Calculated properties

rev-vdW-DF2 run on surface-bound TaH2 on silicon-terminated TaSi2(10-12) (remark: the surface itself rearranges) finished: shortest bond from adsorbate Ta to surface Si = 2.50 Å, shortest bond from adsorbate Ta to surface Ta = 2.73 Å, shortest bond from adsorbate H to surface Ta = 1.91 Å, longest Ta-H bond length within the adsorbate = 1.96 Å